[PBEsol ΔSCF on r2SCAN geometries] ZrHfO4 (Pc), La_Zr–N_O, polar orthorhombic phase, Hf and Zr in alternate (001) planes, charge 0, on the O site with 2 Zr at 2.04 to 2.16 Å and 1 Hf at 2.13 Å, atom: Hf with 6 O at 2.00 to 2.25 Å and 1 N at 2.14 Å, 2.1 Å from the defect (remark: such values missed their lab check, which had only other elements; the frozen core may make Hf's shifts 10 to 20% too large): core-level Hf 4f binding-energy shift (relative to the perfect crystal) = -0.23 eV
[r2SCAN ΔSCF] monoclinic HfO2, F_O–In_Hf, charge -2, on the O site with 3 Hf at 2.04 to 2.14 Å, atom: Hf with 6 O at 2.00 to 2.33 Å and 1 F at 2.33 Å, 2.2 Å from the defect (remark: such values missed their lab check, which had only other elements; the frozen core may make Hf's shifts 10 to 20% too large): core-level Hf 4f binding-energy shift (relative to the perfect crystal) = -0.54 eV, initial-state part of the Hf 4f shift (relative to the perfect crystal) = -0.22 eV, final-state (screening) part of the Hf 4f shift (relative to the perfect crystal) = -0.32 eV